r2SCAN+D4 gives AlGeI2La in R3m a calculated offset of the lowest direct gap above the band gap E_g in a free-standing single layer of 0.27 eV, a monolayer ionization potential of 5.55 eV, a ΔE_vac across an isolated layer of 1.34 eV, a calculated band gap increase from bulk to freestanding monolayer of -0.12 eV and an isolated-layer net areal moment density m/A of 0 μB per nm². r2SCAN+rVV10 predicts that ClHO3Si2 in R3 has a calculated offset of the lowest direct gap above the band gap E_g in a free-standing single layer of 0.05 eV, a monolayer ionization potential of 8.22 eV, a ΔE_vac across an isolated layer of 0.89 eV, a calculated band gap increase from bulk to freestanding monolayer of 0.56 eV and an isolated-layer net areal moment density m/A of 0 μB per nm². rev-vdW-DF2 gives ordered Cs0.5Na1.5O in R-3m a calculated offset of the lowest direct gap above the band gap E_g in a free-standing single layer of 0.00 eV, a monolayer ionization potential of 2.22 eV, a ΔE_vac across an isolated layer of 0.00 eV, a calculated band gap increase from bulk to freestanding monolayer of -0.76 eV and an isolated-layer net areal moment density m/A of 0 μB per nm². vdW-DF3-opt2 gives CaCl2 in P-3m1 a calculated offset of the lowest direct gap above the band gap E_g in a free-standing single layer of 0.26 eV, a monolayer ionization potential of 8.37 eV, a ΔE_vac across an isolated layer of 0.00 eV, a calculated band gap increase from bulk to freestanding monolayer of 0.66 eV and an isolated-layer net areal moment density m/A of 0 μB per nm². PBE predicts that ClNbSe in R3m has a calculated offset of the lowest direct gap above the band gap E_g in a free-standing single layer of 0.20 eV, a monolayer ionization potential of 4.79 eV, a ΔE_vac across an isolated layer of 1.08 eV, a calculated band gap increase from bulk to freestanding monolayer of 0.10 eV and an isolated-layer net areal moment density m/A of 0 μB per nm².